Simulation summary

Sr$_{2}$NbTiO$_{6}$ (P4/mmm, tetragonal), biaxially strained by -3% in the (110) plane by rev-vdW-DF2 (remark: doubtful: the k-mesh, or the interpolation on it, may be too coarse) → electronic DOS in a window of about ±0.2 eV centered on the Fermi energy 0.182 states/eV per atom
Si2GeSn (Pmma), +1.6% uniaxial strain along [100] by PBE → electronic DOS in a window of about ±0.2 eV centered on the Fermi energy 0.080 states/eV per atom, E(ε) − E(0) 1.476 meV per atom, uniaxial normal stress (compression negative) 1.416 GPa
B2 TiPd by AM05 → electronic DOS in a window of about ±0.2 eV centered on the Fermi energy 1.543 states/eV per atom, Fermi-surface average of v$_{F}$ 3.611 10⁵ m/s
CrSO$_{6}$ (P4mm, tetragonal) by PBEsol → electronic DOS in a window of about ±0.2 eV centered on the Fermi energy 0.152 states/eV per atom
PbAl2SnO6 (P4/mmm) by LDA (remark: doubtful) → electronic DOS in a window of about ±0.2 eV centered on the Fermi energy 0.192 states/eV per atom
NbWS$_{4}$ (P$\bar{6}$m2, hexagonal) by r²SCAN+rVV10 → electronic DOS in a window of about ±0.2 eV centered on the Fermi energy 0.406 states/eV per atom
Cr2Nb4C3 (P-3m1), on the lattice of Ta2Nb4C3 by r2SCAN (remark: doubtful) → electronic DOS in a window of about ±0.2 eV centered on the Fermi energy 0.462 states/eV per atom
fcc Ta by r2SCAN → electronic DOS in a window of about ±0.2 eV centered on the Fermi energy 1.150 states/eV per atom, Fermi-surface average of v$_{F}$ 5.753 10⁵ m/s
NiCoO$_{2}$ (R$\bar{3}$m, rhombohedral) by PBEsol (remark: doubtful) → electronic DOS in a window of about ±0.2 eV centered on the Fermi energy 0.454 states/eV per atom
ScNbSn4 (F222), +2% biaxial strain in the (010) plane by PBEsol → electronic DOS in a window of about ±0.2 eV centered on the Fermi energy 0.458 states/eV per atom, E(ε) − E(0) 12.60 meV per atom, average in-plane normal stress (+ tensile, − compressive) 4.768 GPa
RuCoNiSi$_{6}$ (I4mm, tetragonal) by optB86b-vdW → electronic DOS in a window of about ±0.2 eV centered on the Fermi energy 0.377 states/eV per atom
CoNi$_{2}$Si$_{6}$ (Immm, orthorhombic) by PBEsol → electronic DOS in a window of about ±0.2 eV centered on the Fermi energy 0.133 states/eV per atom